Compound; Space group; Case; Method; Result
CaVB4 (calcium vanadium boride); P6/mmm; constrained to the CaNbB4 lattice; r2SCAN; "mean nearest-neighbour distance 2.064 Å; mean bond length between the V site and its 12 nearest neighbours 2.372 Å"
delafossite silver gallium oxide; R-3m; ε = +3% along [1-100], all other strain components zero; PBEsol; "mean nearest-neighbour distance 2.025 Å; shortest Ga–neighbor distance in the first coordination shell 2.003 Å; d_max from Ga to its first coordination shell 2.040 Å"
Au-Ni-In compound Au2NiIn; I-4m2; constrained to the Au2AgIn lattice; r2SCAN; "mean nearest-neighbour distance 2.908 Å; mean bond length between the Ni site and its 12 nearest neighbours 2.962 Å"
ordered In0.4Al0.6As; I-4m2; constrained to the Ga2Al3As5 lattice; r2SCAN; "mean nearest-neighbour distance 2.441 Å; mean bond length between the In site and its 4 nearest neighbours 2.540 Å"
ordered ReS1.25Se0.75; P3m1; constrained to the W4S5Se3 lattice; rVV10; "mean nearest-neighbour distance 2.471 Å; mean bond length between the Re site and its 6 nearest neighbours 2.483 Å"
Ti3Si5 (titanium silicide); P-62m; constrained to the Sc3Si5 lattice; r2SCAN; "mean nearest-neighbour distance 2.546 Å; mean bond length between the Ti site and its 10 nearest neighbours 2.874 Å"
rock-salt NbC; Fm-3m; +2% biaxial strain in the (110) plane, other dimensions held; r2SCAN; "mean nearest-neighbour distance 2.263 Å; shortest C–neighbor distance in the first coordination shell 2.263 Å; d_max from C to its first coordination shell 2.286 Å"
Mo6B3C; Amm2; (001) plane strained biaxially by -1.5%, remaining dimensions unchanged; r2SCAN; "mean nearest-neighbour distance 2.177 Å; d_max from C to its first coordination shell 2.391 Å"
Al3InS6; R3; on the lattice of Sc3InS6; r2SCAN; "mean nearest-neighbour distance 2.510 Å; mean bond length between the Al site and its 6 nearest neighbours 2.559 Å"
VNbMoP3 (vanadium niobium molybdenum phosphide); R3; (0001) plane strained biaxially by +1.6%, remaining dimensions unchanged; r2SCAN; "mean nearest-neighbour distance 2.467 Å; shortest Nb–neighbor distance in the first coordination shell 2.494 Å; d_max from Nb to its first coordination shell 2.516 Å"
RbMg4P2Sb; P4/mmm; on the lattice of RbMg4P2As; r2SCAN; "mean nearest-neighbour distance 2.718 Å; mean bond length between the Sb site and its 8 nearest neighbours 2.872 Å"
Ca2FeAgO6 (calcium iron silver oxide); R-3; constrained to the Sr2FeAgO6 lattice; PBEsol; "mean nearest-neighbour distance 1.993 Å; mean bond length between the Ca site and its 9 nearest neighbours 2.627 Å"
MgCd2SeSTe; Cm; +3% biaxial strain in the (001) plane, other dimensions held; HSE06; "mean nearest-neighbour distance 2.617 Å; shortest Mg–neighbor distance in the first coordination shell 2.501 Å; d_max from Mg to its first coordination shell 2.823 Å"
B3N2P; I-4m2; ε = -2.4% along [110], all other strain components zero; r2SCAN; "mean nearest-neighbour distance 1.662 Å; shortest B–neighbor distance in the first coordination shell 1.622 Å; d_max from B to its first coordination shell 1.626 Å"
ordered Ga0.5Al0.5As0.5Sb0.5; R3m; (0001) plane strained biaxially by -3%, remaining dimensions unchanged; r2SCAN; "mean nearest-neighbour distance 2.476 Å; shortest Al–neighbor distance in the first coordination shell 2.432 Å; d_max from Al to its first coordination shell 2.565 Å"
A15 V3Ge; -; +1.2% shear, axes [001] and [110]; r2SCAN; "mean nearest-neighbour distance 2.438 Å; shortest V–neighbor distance in the first coordination shell 2.368 Å; d_max from V to its first coordination shell 2.935 Å"
InHOSe; P2_1/m; constrained to the LuHOSe lattice; r2SCAN; "mean nearest-neighbour distance 1.732 Å; mean bond length between the In site and its 3 nearest neighbours 2.325 Å"
Hf2Te; I4/mmm; on the lattice of Ti2Te; r2SCAN; "mean nearest-neighbour distance 2.893 Å; mean bond length between the Hf site and its 10 nearest neighbours 2.900 Å"
AuPd2Sn; P4/mmm; on the lattice of AuAg2Sn; PBEsol; "mean nearest-neighbour distance 2.918 Å; mean bond length between the Pd site and its 12 nearest neighbours 2.956 Å"
TiNb2Si2C5; R3m; constrained to the HfNb2Si2C5 lattice; r2SCAN; "mean nearest-neighbour distance 1.989 Å; mean bond length between the Ti site and its 4 nearest neighbours 2.057 Å"
NiAl; Amm2; on the lattice of AgAl; r2SCAN; "mean nearest-neighbour distance 2.386 Å; Ni-site bond distance averaged over the first neighbor shell 2.701 Å"
ordered Zn0.5Cd0.5GeP1.5As0.5; P1; constrained to the ZnCdSi2P3As lattice; r2SCAN; "mean nearest-neighbour distance 2.336 Å; mean bond length between the Ge site and its 4 nearest neighbours 2.326 Å"
KTlTeSe4; Cm; +2.4% biaxial strain in the (001) plane, other dimensions held; r2SCAN; "mean nearest-neighbour distance 2.736 Å; shortest Tl–neighbor distance in the first coordination shell 3.315 Å; d_max from Tl to its first coordination shell 3.953 Å"
Zr2AuAg; Pmmm; on the lattice of Zr2AuZn; PBEsol; "mean nearest-neighbour distance 2.928 Å; mean bond length between the Ag site and its 12 nearest neighbours 2.972 Å"